Q: What does r2SCAN, for one domain at 0 K give for WBa2O5 (Cmc21, no. 36)?
A: The magnitude of the longitudinal piezoelectric coefficient d33 along c is 28.7 pC/N.

Q: What does r2SCAN, for one domain at 0 K give for WMgErLiN4 (Pc, no. 7)?
A: The magnitude of the longitudinal piezoelectric coefficient d33 along c is 94.5 pC/N.

Task: estimate the r2SCAN, for one domain at 0 K result for beta-cristobalite silicon(IV) oxide (I-42d, no. 122).
Answer: magnitude of the longitudinal piezoelectric coefficient d33 along c 0.0 pC/N

Task: estimate the r2SCAN, for one domain at 0 K result for AlMg2NaSe4 (Pmn21, no. 31).
Answer: magnitude of the longitudinal piezoelectric coefficient d33 along c 13.4 pC/N

Task: estimate the r2SCAN+U, for one domain at 0 K result for CaGeN2 (P212121, no. 19).
Answer: magnitude of the longitudinal piezoelectric coefficient d33 along c 0.0 pC/N

Q: What does r2SCAN, for one domain at 0 K give for GaLaAs2 (Cmc21, no. 36)?
A: The magnitude of the longitudinal piezoelectric coefficient d33 along c is 0.5 pC/N.

Task: estimate the r2SCAN, for one domain at 0 K result for Ga7Y2La5O21 (R3, no. 146).
Answer: magnitude of the longitudinal piezoelectric coefficient d33 along c 12.2 pC/N

Task: estimate the LDA, for one domain at 0 K result for neodymium(III) nitride (P63mc, no. 186).
Answer: magnitude of the longitudinal piezoelectric coefficient d33 along c 41.3 pC/N

Q: What does r2SCAN, for one domain at 0 K give for ZnMgNBr (Pna21, no. 33)?
A: The magnitude of the longitudinal piezoelectric coefficient d33 along c is 9.6 pC/N.

Q: What does r2SCAN, for one domain at 0 K give for potassium iodate (R3c, no. 161)?
A: The magnitude of the longitudinal piezoelectric coefficient d33 along c is 72.9 pC/N.

Task: estimate the r2SCAN, for one domain at 0 K result for Mn2MgCaO4 (Pmn21, no. 31).
Answer: magnitude of the longitudinal piezoelectric coefficient d33 along c 30.9 pC/N

Task: estimate the r2SCAN, for one domain at 0 K result for AlLaN2 (I-42d, no. 122).
Answer: magnitude of the longitudinal piezoelectric coefficient d33 along c 0.0 pC/N